Cs₂Ge₂ICl₂Br₃ (P1) by DFT (PBEsol) (remark: doubtful: it includes the strain energy of another functional's geometry) => alloy formation enthalpy from the Cm parent compounds Cs₂Ge₂Cl₃Br₃ and Cs₂Ge₂I₃Br₃ 6.427 meV/atom